Simulation summary

r2SCAN+rVV10 predicts that Au5Al3 (Cmmm) has a mean density of states in a window of roughly ±0.2 eV centred on E_F of 0.219 states/eV per atom.

DFT-PBEsol gives InGaAl4Bi4P2 (Cm) a polycrystalline shear modulus in the Voigt-Reuss-Hill approximation of 24.58 GPa, an isotropic Young's modulus in the Voigt–Reuss–Hill (VRH) scheme of 63.39 GPa, a Poisson's ratio (Voigt–Reuss–Hill average) of 0.289, a v_L (polycrystal) of 3.782 km s⁻¹, a transverse sound velocity v_t of the polycrystalline aggregate of 2.059 km s⁻¹ and a Debye characteristic temperature from elastic data of 224.1 K.